DFT results

ErS₂ (P4/nmm, tetragonal) by r²SCAN + SOC (remark: The undoped crystal's own electrons and holes change the coefficient by 10 μV/K or more up to 10²⁰ per cm³ at 300 K, up to 10²¹ at 600 K and up to 10²¹ at 900 K, and the second set's often at heavier doping and lower temperature too. Those values hang on the overlap, and on giving electrons and holes the same relaxation time. r2SCAN can close a real gap) -> carrier concentration n = p in the undoped material at 300 K 4.5e+21 cm^-3, carrier concentration n = p in the undoped material at 600 K 4.5e+21 cm^-3, carrier concentration n = p in the undoped material at 900 K 4.5e+21 cm^-3
MgZn2As2 (P-3m1) by HSE06 + SOC -> carrier concentration n = p in the undoped material at 300 K 1.8e+14 cm^-3, carrier concentration n = p in the undoped material at 600 K 1.6e+17 cm^-3, carrier concentration n = p in the undoped material at 900 K 2.1e+18 cm^-3
Sn4TeSe2S (P2/m) by r²SCAN + SOC (remark: The undoped crystal's own electrons and holes change the coefficient by 10 μV/K or more up to 10¹⁹ per cm³ at 300 K, up to 10²⁰ at 600 K and up to 10²⁰ at 900 K, and the second set's often at heavier doping and lower temperature too. Those values, of which some even have their sign reversed, hang on the overlap, and on giving electrons and holes the same relaxation time. r2SCAN can close a real gap. HSE06 gives these bands no gap) -> carrier concentration n = p in the undoped material at 300 K 2.4e+19 cm^-3, carrier concentration n = p in the undoped material at 600 K 3.9e+19 cm^-3, carrier concentration n = p in the undoped material at 900 K 6.8e+19 cm^-3
GaAl₃P₄ (P-43m, cubic) by r²SCAN + SOC -> carrier concentration n = p in the undoped material at 900 K 1e+15 cm^-3
Ca₂Mg₂CuP₃ (P6₃/mmc, hexagonal) by r²SCAN + SOC (remark: The undoped crystal's own electrons and holes change the coefficient by 10 μV/K or more up to 10¹⁹ per cm³ at 900 K, and the second set's often at heavier doping and lower temperature too. Those values hang on the gap, and on giving electrons and holes the same relaxation time. r2SCAN usually makes a gap too narrow. HSE06 gives these bands a gap of 1.15 eV) -> carrier concentration n = p in the undoped material at 600 K 6.3e+16 cm^-3, carrier concentration n = p in the undoped material at 900 K 1.3e+18 cm^-3
BaGaAsO (P63mc) by r²SCAN + SOC -> carrier concentration n = p in the undoped material at 600 K 1.3e+14 cm^-3, carrier concentration n = p in the undoped material at 900 K 1.6e+16 cm^-3
Cu₂CdSiTeS₃ (Cm, monoclinic) by r²SCAN + SOC (remark: The undoped crystal's own electrons and holes change the coefficient by 10 μV/K or more up to 10¹⁸ per cm³ at 900 K, and the second set's often at heavier doping and lower temperature too. Those values hang on the gap, and on giving electrons and holes the same relaxation time. r2SCAN usually makes a gap too narrow. HSE06 gives these bands a gap of 1.70 eV) -> carrier concentration n = p in the undoped material at 600 K 2.5e+15 cm^-3, carrier concentration n = p in the undoped material at 900 K 1.4e+17 cm^-3
Au₃SbS₃ (R3c, rhombohedral) by HSE06 + SOC -> carrier concentration n = p in the undoped material at 900 K 1e+15 cm^-3
SeS (C2) by r²SCAN + SOC -> carrier concentration n = p in the undoped material at 900 K 8.5e+15 cm^-3
Sn₃O₄ (Pbam, orthorhombic) by HSE06 + SOC -> carrier concentration n = p in the undoped material at 900 K 4.1e+15 cm^-3
Cu2TiS3 (C2/m) by HSE06 + SOC -> carrier concentration n = p in the undoped material at 600 K 7.8e+15 cm^-3, carrier concentration n = p in the undoped material at 900 K 4.5e+17 cm^-3
CsGa₃ (I-4m2, tetragonal) by HSE06 + SOC -> carrier concentration n = p in the undoped material at 300 K 4.9e+15 cm^-3, carrier concentration n = p in the undoped material at 600 K 1.2e+18 cm^-3, carrier concentration n = p in the undoped material at 900 K 1e+19 cm^-3
NaLi5Sn4 (R3m) by HSE06 + SOC -> carrier concentration n = p in the undoped material at 300 K 1.2e+21 cm^-3, carrier concentration n = p in the undoped material at 600 K 1.3e+21 cm^-3, carrier concentration n = p in the undoped material at 900 K 1.3e+21 cm^-3
Ag₂Al₂TeSe₃ (C2, monoclinic) by r²SCAN + SOC -> carrier concentration n = p in the undoped material at 900 K 1.5e+15 cm^-3
Sb₈Te₉ (R-3m, rhombohedral) by r²SCAN + SOC (remark: The undoped crystal's own electrons and holes change the coefficient by 10 μV/K or more up to 10¹⁹ per cm³ at 300 K, up to 10²⁰ at 600 K and up to 10²⁰ at 900 K, and the second set's often at heavier doping and lower temperature too. Those values, of which some even have their sign reversed, hang on the overlap, and on giving electrons and holes the same relaxation time. r2SCAN can close a real gap. HSE06 gives these bands no gap) -> carrier concentration n = p in the undoped material at 300 K 1.3e+19 cm^-3, carrier concentration n = p in the undoped material at 600 K 3.2e+19 cm^-3, carrier concentration n = p in the undoped material at 900 K 6.2e+19 cm^-3
Y₃Ag₃SnS₈ (R-3m, rhombohedral) by HSE06 + SOC -> carrier concentration n = p in the undoped material at 600 K 2.9e+15 cm^-3, carrier concentration n = p in the undoped material at 900 K 1.7e+17 cm^-3